formula	symmetry	functional	result
La₂OTeS	Ima2	r2SCAN	density 5.858 g/cm³; mean distance to the nearest neighbour 2.659 Å; lattice constant a 6.184 Å; lattice constant b 12.23 Å; lattice constant c 6.798 Å; mean distance from S to its 7 nearest neighbours 3.180 Å
Ba2Ag	I4/mcm	PBEsol	volume 40.4 Å³/atom